Calculated properties

| compound | system | method | remark | result |
|---|---|---|---|---|
| amorphous Ta2O5 with 4.7 OH per nm² | reaction O-Zr(NMe2)3* + H2O → O-Zr(NMe2)2(OH)* + HNMe2 (co-reactant's ligand exchange; following O-H* + Zr(NMe2)4 → O-Zr(NMe2)3* + HNMe2; the grafted Zr is bonded to two O and one OH of the surface), 1.27 nm² cell | RPBE//r²SCAN+rVV10 | not checked against measurements; one patch of a glass that a learned potential made; other bonds change too; the reference surface relaxed to a lower form; the starting fragment isn't quite the equation's | ΔE_rxn from the separated reactants to the separated products -1.02 eV; reaction energy from separated reactants to adsorbed products, before desorption -1.01 eV; desorption energy of the volatile product 0.00 eV |
| amorphous AlN | reaction Al-N + H2S → Al-SH + H-N of one molecule with one Al-N bond, at one 1.9 Å bond picked as typical, with the attacked Al bonded to 4 N, and the leaving N to 4 Al at angles of 112°, 116° and 121° to the bond, in the product | r²SCAN+rVV10 | a learned potential made the glass; other bonds change too; the molecule falls apart with no barrier; the attacked bond doesn't fully break | Bader charge on the attacked Al atom 2.43 e; atoms-in-molecules (AIM) net charge of the leaving nitrogen -2.02 e; Bader charge of the molecule-derived S -0.78 e; atoms-in-molecules (AIM) net charge of the transferred hydrogen 0.37 e |
| amorphous SiO2 with 4.1 OH per nm² | etch step (*O)3Si(OH) + HF(g) + H2O(g) → (*O)2SiF(OH) + *OH + H2O(g) (HF breaking the Si-O back bond, with H2O as the proton's relay), at a site where one Si atom starts bonded to O at 1.60, O at 1.63, O at 1.64, O at 1.64 Å, 1.45 nm² cell | HSE06-D3(BJ)//r²SCAN+rVV10 | r2SCAN+rVV10 missed its lab check on barriers; a better way to the gas may need less; a higher saddle may lie on the way; one patch of a glass that a learned potential made; one site of one small amorphous model; the surface is metastable, as it has a lower form | overall activation energy with desorption included, taken as the largest climb from any state to a later one 1.53 eV |
| ZB gallium arsenide | complex formed by a substitutional Sn impurity at the Ga site and a vacant As site, net spin 0 μB at charge 0 and 1 μB at charge -1 | hybrid DFT (HSE06) | the same atoms are lower as another defect; other motions may carry the capture; such barriers missed their lab check, and real ones can be far lower | Marcus barrier height for hole trapping at the defect with charge -1 0.31 eV |
| the gas-phase dissociative ionization e⁻ + AuMe3(PMe3) → AuMe2(PMe3)⁺ + CH3 + 2 e⁻ | - | CCSD(T)//ωB97X-D3(BJ) | not checked against measurements | thermodynamic energy threshold E_thr at 0 K 8.32 eV |
| Ru(0001) with a (2×2) O adlayer at quarter-monolayer coverage in hcp hollows | band of the rock of CH3 bonded to Al and Ru (the higher in wavenumber of 2 such; one mode per cell) at the reacting site after the step AlMe3 → AlMe2* + Me*, 1.0 nm² cell | rev-vdW-DF2 | such values missed their lab check in r2SCAN+rVV10; the product may have lower forms | wave number (harmonic) 599 cm-1 |
| 4H-silicon carbide | complex formed by a substitutional vanadium impurity at the Si site and a H interstitial defect, on the quasi-cubic site of Si, net spin 1 μB at charge -1 and 2 μB at charge -2 | DD-r²SCAN | - | configuration coordinate displacement ΔQ for the -1/-2 transition 0.61 amu^½ Å; largest atom displacement on changing charge state, -1/-2 0.06 Å |
| a-In–Ga–Zn–O with cation ratio In:Ga:Zn = 5:1:6 | O atom (bonded to 1 In and 3 Zn; 2.25 Å from the defect) at an O vacancy holding one H (charge -1; as H on metal; the missing O was bonded to 4 In; nearest metals In at 1.5 Å, In at 2.1 Å, In at 2.2 Å, In at 2.5 Å and Zn at 3.7 Å) | HSE06 on r²SCAN geometries | such values missed their lab check; a learned potential made the glass; it may ionize in a larger cell; metals trap two of the electrons, and in HSE06 such forms are almost never as stable as charge +1 | ¹⁷O quadrupolar coupling constant C_Q -2.24 MHz |
| amorphous In-Ga oxide (In:Ga = 1:2) | Ga atom (neighbours O at 1.84, 1.89 and 1.91 Å; H at 1.52 Å; nearest metal Ga at 2.68 Å; 1.52 Å from the defect) at an O vacancy holding one H (charge -1; as H on metal; the missing O was bonded to 2 In and 2 Ga; nearest metals In at 1.8 Å, Ga at 2.0 Å, In at 2.1 Å, Ga at 2.5 Å and Ga at 3.7 Å) | DFT (r2SCAN) | not checked against measurements; a learned potential made the glass; metals trap two of the electrons, and in HSE06 such forms are almost never as stable as charge +1; without the cell's charged background, about 0.2 eV higher per unit of positive charge; with the core hole its sign may differ | initial-state Ga 1s core-level binding energy shift relative to the Ga average in the defect-free film 0.05 eV; initial-state Ga 1s core-level shift (CLS) from the same atom's binding energy in the pristine structure -0.21 eV |
| H2O adsorbed on Rh(100) | - | detailed balance with unit sticking on optB88-vdW//rev-vdW-DF2 | the same calculation in rev-vdW-DF2 missed its lab check on binding energies | log10(kd/s⁻¹) for desorption at 200 °C 9.6; log10(kd/s⁻¹) for desorption at 300 °C 10.4; log10(kd/s⁻¹) for desorption at 400 °C 10.9 |
| PF3 on the Mo/Si-terminated (110) surface of tetragonal MoSi2 | - | detailed balance with unit sticking on rev-vdW-DF2 | this method missed its lab check on binding energies | log10(kd/s⁻¹) for desorption at 200 °C -1.3; log10(kd/s⁻¹) for desorption at 300 °C 1.8; log10(kd/s⁻¹) for desorption at 400 °C 3.9 |
| reaction Ir(C2H4)2(acac)* → Ir(CH3C(O)CC(CH3)O)(C2H4)2* + H* on Ir(211) precovered with 7.7 O per nm² | 1.82 nm² cell, acac: acetylacetonate | optB88-vdW//rev-vdW-DF2 | the same calculation in rev-vdW-DF2 missed its lab check on clean surfaces' barriers | forward activation barrier from the adsorbed reactant 1.82 eV; transition-state energy referenced to the vapor-phase reactant -0.61 eV; transition-state energy relative to that on the clean surface, both referenced to the gas phase 1.69 eV |